LuIrSn in P-62m was studied in BEEF-vdW, where its density of states within about 0.2 eV of the Fermi energy equals 0.571 states/eV per atom.